Calculated properties

Compound  Space group  System  Theory  Calculated smallest direct gap [eV]
MgCd4S2Te3  R3m  -  DFT-HSE06  0.964
CsRbH2Br4  I422  on the lattice of CsRbH2Cl4  r2SCAN0+SOC  6.661